When a sheet of Hf3Zr2S9Te (Cm) (1 layer) is calculated with HSE06+D3, the energy of cleavage is 0.23 J/m2. We ran HSE06+D3 on a sheet of Hf2PtS3Se3 (Cm) (1 layer) and found that its energy of cleavage is 0.27 J/m2. When a 2D sheet of Hf2NbS8Zr (Pm) (1-layer) is calculated with r2SCAN+D3(BJ), the energy of cleavage is 0.37 J/m2. We ran r2SCAN+D3(BJ) on a sheet of WSTe (Imm2) (1 layer) and found that its energy of cleavage is 0.47 J/m2. We ran r2SCAN+D4 on a 2D sheet of CuO4S (P2_1/m) (1-layer) (remark: not the ground state) and found that its energy of cleavage is 0.26 J/m2. We ran PET-OMat-S+D3(BJ) (machine-learned potential) on a 2D sheet of S6Sn2Te (P-31m) (1-layer) and found that its energy of cleavage is 0.31 J/m2. We ran PBEsol+D3(BJ) on a sheet of Ga2TeSe (P3m1) (1 layer) and found that its energy of cleavage is 0.50 J/m2. When a 2D sheet of HfNbS8Zr2 (C2/m) (2-layer-thick film) is calculated with DFT (LDA), the energy of cleavage is 0.30 J/m2. We ran rVV10 on a sheet of ZrBrCl (R3m) (4 layers) and found that its energy of cleavage is 0.37 J/m2. When a 2D sheet of Mo2Se4Te2W (Cm) (2-layer-thick film) is calculated with PET-OMat-S+D3(BJ) (machine-learned potential), the energy of cleavage is 0.60 J/m2. We ran rVV10 on a 2D sheet of Se2Ti3 (I4/mmm) (1-layer) and found that its energy of cleavage is 0.50 J/m2. When a sheet of Sn4GeS4Se6 (Cm) (1 layer) is calculated with rVV10, the energy of cleavage is 0.37 J/m2. We ran rVV10 on a 2D sheet of orthorhombic As2Si (Pbam) (2-layer-thick film) and found that its energy of cleavage is 0.43 J/m2. When a sheet of Sn3S5Se (P31m) (1 layer) is calculated with r2SCAN+D3(BJ), the energy of cleavage is 0.28 J/m2. We ran r2SCAN+D3(BJ) on a 2D sheet of ordered ZrSe1.5Te0.5 (Cc) (2-layer-thick film) and found that its energy of cleavage is 0.32 J/m2. We ran r2SCAN+D3(BJ) on a sheet of Sc2Sb2Se3Te3 (Cm) (1 layer) and found that its energy of cleavage is 0.37 J/m2. We ran MACE-MPA-0+D3(BJ) (machine-learned potential) on a 2D sheet of O3-NiO2 (4-layer-thick film) and found that its energy of cleavage is 0.36 J/m2. When a 2D sheet of NbS2Se2Sn (C2/m) (2-layer-thick film) is calculated with SCAN+rVV10, the energy of cleavage is 0.27 J/m2. We ran rVV10 on a 2D sheet of AlInS3 (C2/m) (2-layer-thick film) and found that its energy of cleavage is 0.34 J/m2. We ran HSE06+D3 on a 2D sheet of GeSbSe (C2/m) (1-layer) and found that its energy of cleavage is 0.27 J/m2. When a 2D sheet of C2FKO6Pb2 (P6_3/mmc) (2-layer-thick film) is calculated with r2SCAN+D3(BJ), the energy of cleavage is 0.61 J/m2. We ran DFT (LDA) on a 2D sheet of PtTe2 (C2/m) (3-layer-thick film) and found that its energy of cleavage is 0.44 J/m2. When a 2D sheet of O4PtSn (C2/m) (3-layer-thick film) is calculated with rVV10, the energy of cleavage is 0.56 J/m2. We ran PET-OMat-S+D3(BJ) (machine-learned potential) on a 2D sheet of ordered WS1.5Se0.5 (Cm) (2-layer-thick film) and found that its energy of cleavage is 0.55 J/m2.